Simulation summary

Task: estimate the PET-OMAD-S (machine-learned potential) result for LiHTe (Ama2) (remark: doubtful: it relaxed to a cell whose proportions differ from the given one's by over 8%).
Answer: formation energy -0.4 eV atom⁻¹